Computed values

interstitial H near the interface of GeO2 on Ge(110), 5.6 Å into the amorphous GeO2 from interface 2, bonded to 1 O at charge +1, bonded to 1 O at charge -1 / r2SCAN (remark: one site in one model; shallow levels aren't counted) / stable charge state throughout the Ge band gap 1 e